Compound, Symmetry, Case, observed, Method, Remark, Result
orthorhombic Ni2Si(100) slab, -, t_film = 7.5 Å, Ni2Si (Pnma): work function = 4.94 eV, DFT-PBE, -, work function 4.7 eV
NbMoC2, "P-3m1, No. 164", "neutral missing niobium atom, 36-atom supercell", -, DFT-PBEsol, -, density of states within about 0.4 eV of the Fermi level 0.572 states/eV per atom
ordered Ge1.5Si1.5N4, "Pm, No. 6", "aluminum at the silicon position (site 3 of 3), 1 in every 6 substituted", -, revPBE+D3(BJ), "doubtful: the moment doesn't fit the electron count, so bands are partly filled on this k-mesh", net spin moment of the cell 0.551 μB; largest spin moment on one atom 0.232 μB
TlGaPAs, "R3m, No. 160", -, -, DFT-HSE06, -, theoretical band gap 0.3 eV
scheelite-type LuVO4, "I41/a, No. 88", -, -, DFT-PBEsol, -, formation energy -3.0 eV per atom
Al3GaP4, P-43m, -, -, GFN1-xTB (tight binding), -, volume 22 Å³ per atom
ordered ZnSe0.5Te0.5, "P3m1, No. 156", "neutral selenium interstitial, biaxially strained by +3% in the (0001) plane, supercell of 36 atoms, pure-element chemical potentials", -, DFT-PBEsol, -, formation energy 1.3 eV
SiO2, -, "thin film exposing the (0001) face, with a thickness of about 7 Å", -, DFT-PBE, -, lattice constant a 5.029 Å; lattice constant b 8.711 Å; mean distance to the nearest neighbour 1.590 Å; height between the outermost atoms 6.637 Å
Cu3VSe2S2, "Cmm2, No. 35", -, -, DFT-PBE, -, density 4.532 g/cm³; mean distance to the nearest neighbour 2.284 Å; lattice constant a 7.686 Å; lattice constant b 7.982 Å; lattice constant c 5.538 Å; mean distance from S to its 4 nearest neighbours 2.278 Å
Nb2CO, "R-3m, No. 166", "neutral missing oxygen atom, 28-atom supercell", -, DFT-PBEsol, -, mean outward shift of the defect site's first shell of neighbours -0.170 Å; largest shift of a host atom 0.184 Å
Ti2VS4Se2, "P3m1, No. 156", "iodine at the selenium position (site 2 of 2), 1 in every 8 substituted", -, r2SCAN+D3(BJ), -, density of states within about 0.4 eV of the Fermi level 0.353 states/eV per atom; spin polarisation near the Fermi level 39.28 %; net spin moment of the cell 4.537 μB; largest spin moment on one atom 1.210 μB
GaAs, -, -, bulk modulus = 75.5 GPa, PW91, "doubtful: the k-mesh, or the interpolation on it, may be too coarse", bulk modulus 61 GPa